Within PBEsol, Zr3Pd4Sb4 [I-42m] (remark: without LO-TO splitting) is found to have a highest optical phonon frequency at Γ of 224 cm⁻¹.

Within PBEsol, Pt$_2$NiAl [P4/mmm, #123] (remark: without LO-TO splitting) is found to have a highest optical phonon frequency at Γ of 286 cm⁻¹.

Ti$_3$In [I4/mmm, #139] (-1% strain applied along the [001] axis) was studied in LDA (remark: without LO-TO splitting), where its highest optical phonon frequency at Γ equals 266 cm⁻¹.

Ba2CuSeO6 [Fm-3m] was studied in PET-OMat-S (machine-learned potential) (remark: without LO-TO splitting), where its highest optical phonon frequency at Γ equals 452 cm⁻¹.

Mg$_4$LaGa$_3$ [P4/mmm, #123] was studied in PET-MAD-S 1.6 (machine-learned potential) (remark: without LO-TO splitting), where its highest optical phonon frequency at Γ equals 266 cm⁻¹.

Within PET-MAD-S 1.6 (machine-learned potential), monoclinic I4K2NaRb [P2/m, No. 10] (remark: without LO-TO splitting) is found to have a highest optical phonon frequency at Γ of 132 cm⁻¹.

TaSe2 [R-3m] (+3% biaxial strain in the (0001) plane, other dimensions held) was studied in rVV10 (remark: without LO-TO splitting), where its highest optical phonon frequency at Γ equals 236 cm⁻¹.

Al$_3$NPAs [P3m1, #156] (pressurized to 16 GPa) was studied in PBEsol (remark: without LO-TO splitting), where its highest optical phonon frequency at Γ equals 740 cm⁻¹.